MACE-MPA-0 (machine-learned potential) gives a Va(Y)⁰ center in YCuAs₂ in P4/nmm (32-site supercell, all Δμ = 0 relative to the elemental phases) a formation energy of 4.13 eV.

PBE gives a Va(I)⁰ center in TlI in I4/mmm (+1% biaxial (001) strain, 32-atom supercell, I-rich conditions) (remark: doubtful) a formation energy of 2.73 eV.

MACE-MPA-0+D3(BJ) (machine-learned potential) gives a neutral Zn vacancy (site 1 of 4) in MgZn4O5 in R3m (30-atom cell, from the pure elements) a formation energy of 5.05 eV.

r²SCAN predicts that a Va(O)⁰ center (next to 1 Nb and 1 Ta) in TaNbO₅ in Pmc2₁ (28-site supercell, all Δμ = 0 relative to the elemental phases) (remark: doubtful: it includes the strain energy of another functional's geometry) has a formation energy of 5.89 eV.

r²SCAN gives a Va(P)⁰ center in NiAsP in Pca2₁ (24-site supercell, all Δμ = 0 relative to the elemental phases) (remark: doubtful: it includes the strain energy of another functional's geometry) a formation energy of 2.05 eV.

r²SCAN gives a Va(N)⁰ center (next to 2 Ti and 4 Zr) in TiZrN₂ in P4/mmm (32-site supercell, all Δμ = 0 relative to the elemental phases) a formation energy of 3.58 eV.

r²SCAN+D4 gives a Va(In)⁰ center (site 1 of 2) in In₂GaSb₃ in P3m1 (24-site supercell, all Δμ = 0 relative to the elemental phases) (remark: doubtful: it includes the strain energy of another functional's geometry) a formation energy of 2.79 eV.

LDA predicts that a Hᵢ⁰ center in SiGe in P1 (supercell of 36 atoms, under germanium-rich conditions) (remark: doubtful: it includes the strain energy of another functional's geometry) has a formation energy of 0.79 eV.

MACE-MPA-0 (machine-learned potential) gives a neutral Zn vacancy (site 3 of 3) in CdZnO2 in P3m1 (36-atom cell, from the pure elements) a formation energy of 4.70 eV.

r²SCAN+rVV10 predicts that a neutral Li interstitial in β-Sn3N4 in P63/m (28-atom cell, N-rich) (remark: doubtful: it includes the strain energy of another functional's geometry) has a formation energy of -0.98 eV.

PBEsol predicts that a Va(Au)⁰ center (site 1 of 2) in Pt₃Au₂Ag in Amm2 (36-site supercell, all Δμ = 0 relative to the elemental phases) has a formation energy of 0.79 eV.

PET-OMat-S (machine-learned potential) predicts that a Va(Se)⁰ center (site 3 of 3) in Cd₂Zn₂SSe₃ in Pm (32-site supercell, all Δμ = 0 relative to the elemental phases) has a formation energy of 3.02 eV.